monoclinic MoNbS<sub>4</sub> [P2/m] by DFT-LDA => volume 17.4 Å^3/atom
tetragonal Au<sub>4</sub>Ca<sub>2</sub>GaGe<sub>3</sub> [P-4m2], uniaxial strain ∥ [001]: -0.5% by r²SCAN => volume 20.3 Å^3/atom